Compound  Space group  Method  Result
intermetallic Y5Cd4Al  No. 123  r2SCAN  formation energy from the elements -0.41 eV atom⁻¹
copper zinc vanadium oxide (Cu3ZnV4O14)  No. 1  r²SCANh  maximum local magnetic moment 0.74 μ_B; μ_0M_s 0.04 T; energetic preference for ferromagnetism over the lowest-lying alternative ordering -4 meV per magnetic atom
intermetallic TaRu3(111) surface  No. 221  r2SCAN  electron work function 4.72 eV
Ruddlesden-Popper Ba2ZrO4  No. 139  HSE06  calculated direct gap Eg^dir 4.78 eV